DFT results

## V segregant at the Ta-terminated Cu(111)/WC-type TaN(0001) coincidence interface, one solute atom per 0.66 nm², with TaN strained -0.6% and -0.6% to fit a 4:3 surface-cell match at 30° rotation
RPBE results
remark: the same calculation in r2SCAN missed its lab check; an idealized interface, with no sites tried inside the TaN; the conductor would break within itself first
solute-induced change in the work of separation per solute atom in the Rice-Wang model, solute on the TaN side after fracture (negative = embrittling): 0.08 eV